Calculated properties

## orthorhombic BaTeS3 (space group Pnma)
r²SCAN+rVV10 results
electron occupation of the 5p subshell per barium atom: 6.0
occupied Ba 5p band center relative to the valence band maximum: -12.26 eV
electron occupation of the 5s subshell per tellurium atom: 1.8
occupied Te 5s band center relative to the valence band maximum: -11.58 eV
electron occupation of the 5p subshell per tellurium atom: 3.2
electron occupation of the 3p subshell per sulfur atom: 4.9

## orthorhombic TlCuPdF5 (space group Imma)
r²SCAN+U results
electron occupation of the 4d subshell per palladium atom: 8.4
occupied Pd 4d band center relative to the valence band maximum: -2.32 eV
electron occupation of the 2p subshell per fluorine atom: 5.6
occupied F 2p band center relative to the valence band maximum: -5.19 eV